amorphous In-Zn-O with In:Zn = 1:2, Zn atom (bonded to 4 O at 1.90 to 2.08 Å), defect-free, quenched sample 7
functional: r2SCAN
remark: such values missed their lab check; a learned potential made the glass
⁶⁷Zn quadrupolar coupling constant C_Q: 38.7 MHz
electric field gradient asymmetry parameter: 0.13

neutral aqueous hydrolysis of Ti(OH)₃–OTi(OH)₃ (a cluster mimicking TiO₂) at the Ti–O bond, 4 further explicit waters, in pure water, hydrolysis
functional: r²SCAN-D4/SMD//B3LYP-D4
remark: this method missed its lab check; the change with temperature is unreliable; the metal has fewer neighbors than in many solids, so may react far more easily than its film; the metal may hold too few waters; ωB97M-V's barriers on metals are below measured ones; forms with a further bridge, which can be much lower, were left out
common logarithm of the transition-state theory (TST) rate per bond per second in pure water at 80 °C: 5.4
common logarithm of the transition-state theory (TST) rate per bond per second in pure water at 160 °C: 4.6